Calculated properties

cubic Al₂Lu (space group Fd-3m, #227), Al–Lu vacancy pair by r2SCAN + transition-state theory with r2SCAN vibrations (remark: this method missed its lab check on diffusion in compounds) => log10 D_d (D_d in cm²/s, diffusivity of the defect itself, T = 300 °C) -9.8
gas-phase dissociation Mo(EtCp) → Mo + EtCp by B2GP-PLYP-D3(BJ)//ωB97X-D3(BJ) (remark: not checked against measurements) => bond dissociation energy (BDE) at 0 K 2.41 eV
gas-phase dissociative electron attachment e⁻ + ZnCl(acac) → ZnCl + acac⁻, acac: acetylacetonato by r2SCAN-D4//ωB97X-D3(BJ) (remark: not checked against measurements) => 0 K thermochemical limit for the reaction 1.36 eV
symmetric Σ5 [001] tilt grain boundary on the (310) plane of CsCl-type RuAl containing Co in place of Al, areal solute density 1.18 atoms/nm² by RPBE (remark: not checked against measurements) => segregation energy at the most favourable site relative to the corresponding bulk RuAl site, negative if bound -0.44 eV
orthorhombic HfO2(100) on amorphous SiO2, O atom (bonded to 1 Si at 1.62 Å and 1 Hf at 2.02 Å with an angle of 164°; at the interface) in a stack by PBEsol ΔSCF on HSE06 geometries (remark: atoms' shifts narrowly missed their lab check; one small model of the interface) => O 1s BE shift (vs. mean line inside orthorhombic HfO₂) 0.33 eV, initial-state part of the O 1s shift (relative to the mean line inside the orthorhombic HfO2) -0.22 eV, final-state (screening) part of the O 1s shift (relative to the mean line inside the orthorhombic HfO2) 0.55 eV
gas-phase ion-pair formation e⁻ + GeMe3(OSiMe3) → GeMe2(OSiMe3)⁺ + CH3⁻ + e⁻ by r2SCAN-D4//ωB97X-D3(BJ) (remark: not checked against measurements) => 0 K thermochemical limit for the reaction 9.53 eV
the reaction O2* → 2 O* on Ru(10-15) precovered with 5.9 C2H5 per nm², 1.35 nm² cell by RPBE//rev-vdW-DF2 (remark: it may split as it lands; the layer has a lower arrangement that the search missed; the layer rearranges into a higher form than its reference, and a lower one may exist; the search may have missed a lower arrangement of the layer) => E_a from the adsorbed reactant 0.25 eV
alpha-AlF₃, substitutional Be on the Al site, dopant-favourable growth limit, (Δμ_Be, Δμ_Al) = (-8.34, -12.23) eV with respect to the elements by r2SCAN with HSE06 band edges + a polaron self-interaction correction (remark: not checked against measurements) => defect formation energy ΔH_D,q (q = 0, E_F = E_V) 1.57 eV